First-principles data

Calculations on the reaction of Mo(OH)* with H* forming Mo* and H2O* on Mo(321) with rev-vdW-DF2 (remark: this method missed its lab check; the saddle is only one stage's, and another may be higher; DFT didn't follow the whole path) yield an activation energy relative to the separately adsorbed reactants of 1.87 eV.

Calculations on the reaction Ru(cymene)(chd)* + O* → Ru(cymene)* + cyclo[CH(O)CH2CH2CHCHCH]* on Ru(0001) (chd: 1,3-cyclohexadiene, cymene: p-cymene) with RPBE//rev-vdW-DF2 (remark: the path may rise further; the barrier may be too low, as DFT didn't follow the whole path; only an estimate, as no saddle converged) yield an activation energy relative to the separately adsorbed reactants of 2.15 eV.